GaAlPN (Pmm2) was studied in PBEsol, where its lowest optical phonon at the zone centre (negative if imaginary) equals 149.9 cm⁻¹.
BiScSTe2 (R3m) was studied in PBE+D3(BJ), where its lowest optical phonon at the zone centre (negative if imaginary) equals 40.34 cm⁻¹.
HfSnO4 (Cmmm) ((010) biaxial strain, ε = -0.8%) was studied in PBEsol, where its lowest optical phonon at the zone centre (negative if imaginary) equals 111.3 cm⁻¹ and its mean electronic relative permittivity equals 4.480.
KNaLi2Se2 (P4mm) ((001) biaxial strain, ε = +2%) was studied in PBE, where its lowest optical phonon at the zone centre (negative if imaginary) equals 80.06 cm⁻¹, its mean electronic relative permittivity equals 4.320, its long-wavelength refractive index (mean over directions) equals 2.079 and its birefringence (extraordinary less ordinary index) equals -0.043.